Calculated properties

NbMn4Ga (F-43m) by DFT-r2SCAN -> states at the Fermi level 0.77 per eV per atom
Th<sub>2</sub>Zn<sub>2</sub>In (Cmmm) by DFT-r2SCAN -> states at the Fermi level 0.65 per eV per atom
Sr<sub>3</sub>CrN<sub>3</sub> (P6<sub>3</sub>/m) by DFT-r2SCAN -> states at the Fermi level 0.12 per eV per atom
BaCuAg (I-4m2) by DFT-r2SCAN -> states at the Fermi level 0.48 per eV per atom
Gd3Ni (Pnma) by DFT-r2SCAN -> states at the Fermi level 1.01 per eV per atom
LiSnS<sub>2</sub> (R-3m) by DFT-r2SCAN -> states at the Fermi level 0.35 per eV per atom
Ce<sub>2</sub>PbH<sub>2</sub> (I4/mmm) by DFT-r2SCAN -> states at the Fermi level 0.23 per eV per atom
Pd<sub>4</sub>BBi (C2/c) by DFT-r2SCAN -> states at the Fermi level 0.30 per eV per atom
CoAsTe (Pmn21) by DFT-r2SCAN -> states at the Fermi level 0.16 per eV per atom
MnAu4Zn (C2/m) by DFT-r2SCAN -> states at the Fermi level 0.30 per eV per atom
Ti<sub>4</sub>AlC<sub>2</sub>Sb (P-6m2) by DFT-r2SCAN -> states at the Fermi level 0.36 per eV per atom
La4Ni3FeO12 (P-1) by r2SCAN+U -> states at the Fermi level 0.13 per eV per atom
Zr<sub>4</sub>Al<sub>2</sub>CN (P-3m1) by DFT-r2SCAN -> states at the Fermi level 0.43 per eV per atom
Pu2Ni17 (P63/mmc) by DFT-r2SCAN -> states at the Fermi level 1.36 per eV per atom
ZrPt<sub>6</sub>Ga (P4/mmm) by DFT-r2SCAN -> states at the Fermi level 0.50 per eV per atom
CaY<sub>3</sub>Se<sub>4</sub> (I4/mmm) by DFT-r2SCAN -> states at the Fermi level 0.38 per eV per atom
Sr5Pd6P6 (Pmma) by DFT-r2SCAN -> states at the Fermi level 0.34 per eV per atom
Ca<sub>2</sub>CoB<sub>10</sub> (Pbam) by DFT-r2SCAN -> states at the Fermi level 0.047 per eV per atom
ScAg<sub>2</sub>Zn<sub>9</sub> (R-3m) by DFT-r2SCAN -> states at the Fermi level 0.22 per eV per atom
CaAuGe (Pnma) by DFT-r2SCAN -> states at the Fermi level 0.24 per eV per atom
ZrAuZn<sub>4</sub> (P6/mmm) by DFT-r2SCAN -> states at the Fermi level 0.39 per eV per atom
Y<sub>4</sub>Te<sub>3</sub> (I-43d) by r2SCAN+rVV10 -> states at the Fermi level 0.26 per eV per atom
Ti<sub>5</sub>ZnAl<sub>3</sub> (P6<sub>3</sub>/mcm) by DFT-r2SCAN -> states at the Fermi level 0.59 per eV per atom
BaPdAuGa<sub>2</sub> (P4/nmm) by DFT-r2SCAN -> states at the Fermi level 0.42 per eV per atom